Computed values

crystal & space group & theory & remark & E_f [eV per atom] & observed \\
\hline
RbO3 & I4/mcm, No. 140 & SevenNet-l3i5 (machine-learned potential) & - & -0.64 & - \\
hexagonal CdS & - & r²SCAN & - & -0.80 & formation enthalpy = -162 kJ/mol (α (hexagonal), 298 K) \\
Ge7Se6Te & C2/m, No. 12 & r²SCAN & - & -0.11 & - \\
ordered ScSe0.75S0.25 & Pm-3m, No. 221 & GGA-PBE & - & -1.65 & - \\
Ti5NiGe3Si3 & Imm2, No. 44 & WC & doubtful: it includes the strain energy of another functional's geometry & -0.43 & - \\
WVCN & P2/m, No. 10 & GGA-PBEsol & - & -0.56 & - \\
LaPd5 & P6/mmm, No. 191 & r²SCAN & doubtful: it includes the strain energy of another functional's geometry & -0.60 & - \\
BiTaO4 & Cmmm, No. 65 & GGA-PBEsol & - & -2.10 & - \\